Computed values

CoSi (P2_13), nitrogen atoms inserted at random interstitial positions, 12.0 defects per 100 lattice sites, initialized ferromagnetically, no phonons, orientationally averaged
functional: r²SCAN + Kubo-Greenwood on PBEsol geometries
remark: not checked against measurements; unreliable and perhaps mostly an artifact, as the method gives even the perfect crystal a sizable resistivity; the host has few or slow carriers, so it may be off severalfold; some moments ended antiparallel, which may not be the lowest order; not fully relaxed; this functional tends to overestimate metals' moments
spin-resolved residual resistivity for spin aligned with the starting magnetization: 720 μΩ cm
spin-down residual resistivity (spin antiparallel to the initial moments): 1200 μΩ cm

VSi2 (P6222), randomly placed interstitial O atoms, 3.2 per 100 lattice sites, begun with parallel moments, atoms at rest, averaged over directions
functional: r²SCAN + Kubo-Greenwood on PBEsol geometries
remark: not checked against measurements; the host has few or slow carriers, so it may be off severalfold; the interstitials may not be on their most stable site; another site could change it twofold or more; this functional tends to overestimate metals' moments
spin-resolved residual resistivity for spin aligned with the starting magnetization: 330 μΩ cm
spin-down residual resistivity (spin antiparallel to the initial moments): 290 μΩ cm

Ni3Al (Pm-3m), randomly placed Al atoms on Ni sites, 5.8 per 100 lattice sites, or 8% of the Ni sites, begun with parallel moments, atoms at rest, averaged over directions
functional: LDA + Kubo-Greenwood on PBEsol geometries
remark: the extrapolation to zero broadening is over 20% unsure; spin-orbit coupling, which is left out, would probably raise it; any ferromagnetism of this host is weak, and may not be real
spin-resolved residual resistivity for spin aligned with the starting magnetization: 100 μΩ cm
spin-down residual resistivity (spin antiparallel to the initial moments): 100 μΩ cm

CoAl (Pm-3m), antisite mixing between the sublattices, order parameter η = 0.00 (η = 1 ordered, η = 0 random), parallel initial spins, ions fixed at their sites, isotropic average over directions
functional: r²SCAN + Kubo-Greenwood on PBEsol geometries
remark: not checked against measurements; the lattice partly rebuilt itself on relaxing; a cell changed shape, which a film might not allow; this functional tends to overestimate metals' moments
spin-resolved residual resistivity for spin aligned with the starting magnetization: 170 μΩ cm
spin-down residual resistivity (spin antiparallel to the initial moments): 620 μΩ cm